We ran HSE06 (partly with r2SCAN force constants) + T-matrix and Boltzmann transport on germanium incorporated on the antimony sublattice (Ge<sub>Sb</sub>) in B3 AlSb (-1 charge state, excluding phonon scattering by free carriers) (remark: the same calculation in r2SCAN missed its lab check on dopants that give free carriers; the defect's scattering is probably a little low) and found that its critical defect density n<sub>c</sub> for a 10% loss of lattice thermal conductivity (LTC) at 300 K is 1.4e+19 cm^-3 and its critical defect density n<sub>c</sub> for a 50% loss of lattice thermal conductivity (LTC) at 300 K is 2.6e+20 cm^-3.

When Bi on Al's site in wurtzite AlN [P63mc] (neutral, averaged over directions) is calculated with HSE06 (partly with r2SCAN force constants) + T-matrix and Boltzmann transport (remark: the same calculation in r2SCAN missed its lab check), the critical defect density n<sub>c</sub> for a 10% loss of lattice thermal conductivity (LTC) at 300 K is 1.2e+18 cm^-3 and the critical defect density n<sub>c</sub> for a 50% loss of lattice thermal conductivity (LTC) at 300 K is 2.9e+19 cm^-3.

We ran PBEsol (partly with r2SCAN force constants) + T-matrix and Boltzmann transport on Fe on Al's site in zinc-blende AlAs [F-43m] (neutral, 5 unpaired electrons) (remark: the same calculation in r2SCAN missed its lab check; leaves out scattering by the defect's spin or reorientation) and found that its critical defect density n<sub>c</sub> for a 10% loss of lattice thermal conductivity (LTC) at 300 K is 1.3e+19 cm^-3 and its critical defect density n<sub>c</sub> for a 50% loss of lattice thermal conductivity (LTC) at 300 K is 1.8e+20 cm^-3.

When interstitial fluorine (F<sub>i</sub>) in cubic BAs [F-43m] (-1 charge state, excluding phonon scattering by free carriers) is calculated with PBEsol (partly with r2SCAN force constants) + T-matrix and Boltzmann transport (remark: the same calculation in r2SCAN missed its lab check on dopants that give free carriers), the critical defect density n<sub>c</sub> for a 10% loss of lattice thermal conductivity (LTC) at 300 K is 1.6e+18 cm^-3 and the critical defect density n<sub>c</sub> for a 50% loss of lattice thermal conductivity (LTC) at 300 K is 1.8e+19 cm^-3.

We ran PBEsol (partly with r2SCAN force constants) + T-matrix and Boltzmann transport on aluminum incorporated on the hafnium sublattice (Al<sub>Hf</sub>) in monoclinic HfO<sub>2</sub> (q = +1, without phonon-carrier scattering, orientational average) (remark: the same calculation in r2SCAN missed its lab check on dopants that give free carriers; the defect's scattering is probably a little low; the host's anharmonic force constants fit less well than usual; rough, as a distortion around the defect is nearly unstable) and found that its critical defect density n<sub>c</sub> for a 10% loss of lattice thermal conductivity (LTC) at 300 K is 2e+19 cm^-3 and its critical defect density n<sub>c</sub> for a 50% loss of lattice thermal conductivity (LTC) at 300 K is 3.1e+20 cm^-3.

We ran r2SCAN + T-matrix and Boltzmann transport on carbon incorporated on the magnesium sublattice (C<sub>Mg</sub>) in Mg1 O1 [Fm-3m] (defect charge +2, C in a relaxed off-site position, scattering by free carriers excluded) (remark: this method missed its lab check on dopants that give free carriers; the defect's scattering is probably a little low) and found that its critical defect density n<sub>c</sub> for a 10% loss of lattice thermal conductivity (LTC) at 300 K is 1.8e+19 cm^-3 and its critical defect density n<sub>c</sub> for a 50% loss of lattice thermal conductivity (LTC) at 300 K is 2.5e+20 cm^-3.

We ran HSE06 (partly with r2SCAN force constants) + T-matrix and Boltzmann transport on O on C's site in C [Fd-3m] (charge +2, no free-carrier scattering) (remark: the same calculation in r2SCAN missed its lab check on dopants that give free carriers; from a small supercell, whose images affect the defect strongly) and found that its critical defect density n<sub>c</sub> for a 10% loss of lattice thermal conductivity (LTC) at 300 K is 2.5e+18 cm^-3 and its critical defect density n<sub>c</sub> for a 50% loss of lattice thermal conductivity (LTC) at 300 K is 3.9e+19 cm^-3.

When molybdenum incorporated on the silicon sublattice (Mo<sub>Si</sub>) in 3C-SiC (+2 charge state, excluding phonon scattering by free carriers) is calculated with r2SCAN + T-matrix and Boltzmann transport (remark: this method missed its lab check on dopants that give free carriers; the defect's scattering is probably a little low; may not be converged in the phonon mesh), the critical defect density n<sub>c</sub> for a 10% loss of lattice thermal conductivity (LTC) at 300 K is 2.4e+18 cm^-3 and the critical defect density n<sub>c</sub> for a 50% loss of lattice thermal conductivity (LTC) at 300 K is 5.3e+19 cm^-3.

We ran HSE06 (partly with r2SCAN force constants) + T-matrix and Boltzmann transport on hydrogen incorporated on the arsenic sublattice (H<sub>As</sub>) in cubic GaAs (defect charge +2, H in a relaxed off-site position, scattering by free carriers excluded) (remark: the same calculation in r2SCAN missed its lab check on dopants that give free carriers; the defect's scattering is probably a little low; rough, as an atom is too loosely held to be harmonic) and found that its critical defect density n<sub>c</sub> for a 10% loss of lattice thermal conductivity (LTC) at 300 K is 2.4e+18 cm^-3 and its critical defect density n<sub>c</sub> for a 50% loss of lattice thermal conductivity (LTC) at 300 K is 3.5e+19 cm^-3.

When selenium incorporated on the nitrogen sublattice (Se<sub>N</sub>) in wurtzite GaN (q = +1, without phonon-carrier scattering, orientational average) is calculated with HSE06 (partly with r2SCAN force constants) + T-matrix and Boltzmann transport (remark: the same calculation in r2SCAN missed its lab check on dopants that give free carriers; the defect's scattering is probably a little low), the critical defect density n<sub>c</sub> for a 10% loss of lattice thermal conductivity (LTC) at 300 K is 6.8e+18 cm^-3 and the critical defect density n<sub>c</sub> for a 50% loss of lattice thermal conductivity (LTC) at 300 K is 1.1e+20 cm^-3.

When fluorine incorporated on the phosphorus sublattice (F<sub>P</sub>) in zinc blende GaP [F-43m] (defect charge +2, F in a relaxed off-site position, scattering by free carriers excluded) is calculated with PBEsol (partly with r2SCAN force constants) + T-matrix and Boltzmann transport (remark: the same calculation in r2SCAN missed its lab check on dopants that give free carriers; the defect's scattering is probably a little low), the critical defect density n<sub>c</sub> for a 10% loss of lattice thermal conductivity (LTC) at 300 K is 7.8e+17 cm^-3 and the critical defect density n<sub>c</sub> for a 50% loss of lattice thermal conductivity (LTC) at 300 K is 1.8e+19 cm^-3.

We ran r2SCAN + T-matrix and Boltzmann transport on the B vacancy in cubic BN (-3 charge state, excluding phonon scattering by free carriers) (remark: this method missed its lab check on dopants that give free carriers; the defect's scattering is probably a little low; a lower structure may have been missed; this charge state may not be the stable one) and found that its critical defect density n<sub>c</sub> for a 10% loss of lattice thermal conductivity (LTC) at 300 K is 8.9e+18 cm^-3 and its critical defect density n<sub>c</sub> for a 50% loss of lattice thermal conductivity (LTC) at 300 K is 1.3e+20 cm^-3.

We ran HSE06 (partly with r2SCAN force constants) + T-matrix and Boltzmann transport on C on O's site in alpha-Ga2O3 [R-3c] (charge +4, C relaxed off the site, like an interstitial beside a vacancy, no free-carrier scattering, averaged over directions) (remark: the same calculation in r2SCAN missed its lab check on dopants that give free carriers; the defect's scattering is probably a little low) and found that its critical defect density n<sub>c</sub> for a 10% loss of lattice thermal conductivity (LTC) at 300 K is 1.2e+19 cm^-3 and its critical defect density n<sub>c</sub> for a 50% loss of lattice thermal conductivity (LTC) at 300 K is 2e+20 cm^-3.

We ran r2SCAN + T-matrix and Boltzmann transport on tin incorporated on the aluminum sublattice (Sn<sub>Al</sub>) in cubic AlP (+1 charge state, excluding phonon scattering by free carriers) (remark: this method missed its lab check on dopants that give free carriers; the defect's scattering is probably a little low) and found that its critical defect density n<sub>c</sub> for a 10% loss of lattice thermal conductivity (LTC) at 300 K is 3.4e+18 cm^-3 and its critical defect density n<sub>c</sub> for a 50% loss of lattice thermal conductivity (LTC) at 300 K is 7e+19 cm^-3.

We ran PBEsol (partly with r2SCAN force constants) + T-matrix and Boltzmann transport on As on P's site in zinc-blende InP [F-43m] (neutral) (remark: the same calculation in r2SCAN missed its lab check) and found that its critical defect density n<sub>c</sub> for a 10% loss of lattice thermal conductivity (LTC) at 300 K is 1.4e+19 cm^-3 and its critical defect density n<sub>c</sub> for a 50% loss of lattice thermal conductivity (LTC) at 300 K is 3.3e+20 cm^-3.

We ran PBEsol (partly with r2SCAN force constants) + T-matrix and Boltzmann transport on phosphorus incorporated on the oxygen sublattice (P<sub>O</sub>) in B4 ZnO (q = -1, without phonon-carrier scattering, orientational average) (remark: the same calculation in r2SCAN missed its lab check on dopants that give free carriers; the defect's scattering is probably a little low; the change in the bonds probably reaches beyond the atoms calculated) and found that its critical defect density n<sub>c</sub> for a 10% loss of lattice thermal conductivity (LTC) at 300 K is 1.8e+19 cm^-3 and its critical defect density n<sub>c</sub> for a 50% loss of lattice thermal conductivity (LTC) at 300 K is 3.1e+20 cm^-3.

When gallium incorporated on the zirconium sublattice (Ga<sub>Zr</sub>) in monoclinic ZrO<sub>2</sub> (q = -1, without phonon-carrier scattering, orientational average) is calculated with r2SCAN + T-matrix and Boltzmann transport (remark: this method missed its lab check on dopants that give free carriers; the defect's scattering is probably a little low; the host's anharmonic force constants fit less well than usual), the critical defect density n<sub>c</sub> for a 10% loss of lattice thermal conductivity (LTC) at 300 K is 7.1e+19 cm^-3.

When Sb on As's site in zinc-blende InAs [F-43m] (neutral) is calculated with HSE06 (partly with r2SCAN force constants) + T-matrix and Boltzmann transport (remark: the same calculation in r2SCAN missed its lab check), the critical defect density n<sub>c</sub> for a 10% loss of lattice thermal conductivity (LTC) at 300 K is 4.5e+19 cm^-3.

We ran HSE06 (partly with r2SCAN force constants) + T-matrix and Boltzmann transport on cobalt incorporated on the aluminum sublattice (Co<sub>Al</sub>) in alpha-Al<sub>2</sub>O<sub>3</sub> [R-3c] (defects with charge -1 and 3 unpaired electrons, no phonon scattering by free carriers, mean over crystal directions) (remark: the same calculation in r2SCAN missed its lab check on dopants that give free carriers; the defect's scattering is probably a little low; leaves out scattering by the defect's spin or reorientation) and found that its critical defect density n<sub>c</sub> for a 10% loss of lattice thermal conductivity (LTC) at 300 K is 5.4e+19 cm^-3.

We ran r2SCAN + T-matrix and Boltzmann transport on beryllium incorporated on the silicon sublattice (Be<sub>Si</sub>) in zinc blende GeSi (modeled as ordered, charge state q = -2, no phonon scattering by electrons or holes) (remark: this method missed its lab check on dopants that give free carriers; the change in the bonds probably reaches beyond the atoms calculated; the real, disordered material conducts heat much less well) and found that its critical defect density n<sub>c</sub> for a 10% loss of lattice thermal conductivity (LTC) at 300 K is 3.3e+19 cm^-3 and its critical defect density n<sub>c</sub> for a 50% loss of lattice thermal conductivity (LTC) at 300 K is 4e+20 cm^-3.

When interstitial B in diamond cubic Si [Fd-3m] (charge +1, no free-carrier scattering) is calculated with PBEsol (partly with r2SCAN force constants) + T-matrix and Boltzmann transport (remark: the same calculation in r2SCAN missed its lab check on dopants that give free carriers; from a small supercell, whose images affect the defect strongly), the critical defect density n<sub>c</sub> for a 10% loss of lattice thermal conductivity (LTC) at 300 K is 2e+19 cm^-3 and the critical defect density n<sub>c</sub> for a 50% loss of lattice thermal conductivity (LTC) at 300 K is 5.1e+20 cm^-3.

We ran HSE06 (partly with r2SCAN force constants) + T-matrix and Boltzmann transport on H on N's site in wurtzite InN [P63mc] (charge +2, no free-carrier scattering, averaged over directions) (remark: the same calculation in r2SCAN missed its lab check on dopants that give free carriers; the defect's scattering is probably a little low; rough, as an atom is too loosely held to be harmonic) and found that its critical defect density n<sub>c</sub> for a 10% loss of lattice thermal conductivity (LTC) at 300 K is 2.1e+18 cm^-3 and its critical defect density n<sub>c</sub> for a 50% loss of lattice thermal conductivity (LTC) at 300 K is 3.4e+19 cm^-3.

We ran r2SCAN + T-matrix and Boltzmann transport on nitrogen incorporated on the oxygen sublattice (N<sub>O</sub>) in wurtzite BeO [P6<sub>3</sub>mc] (neutral defect, S = 1/2, directionally averaged) (remark: this method missed its lab check; leaves out scattering by the defect's spin or reorientation) and found that its critical defect density n<sub>c</sub> for a 10% loss of lattice thermal conductivity (LTC) at 300 K is 1.2e+19 cm^-3 and its critical defect density n<sub>c</sub> for a 50% loss of lattice thermal conductivity (LTC) at 300 K is 1.5e+20 cm^-3.

We ran r2SCAN + T-matrix and Boltzmann transport on an Er-for-In substitution in cubic indium(III) oxide (C2-symmetric In site, neutral) (remark: this method missed its lab check) and found that its critical defect density n<sub>c</sub> for a 10% loss of lattice thermal conductivity (LTC) at 300 K is 2.7e+20 cm^-3.